the second intermediate (Int2) for OH⁻ attack on Ge(SiH3)(OH)2-SiH3 (a cluster representing SiGe) leading to Ge–Si bond rupture in water (4 further explicit waters, etchant at 1 mol/L, associative path; at this point: with the bond broken and a new group on the center) was studied in B3LYP-D4/C-PCM, where its Ge-Si distance (bond to the leaving group) equals 4.209 Å.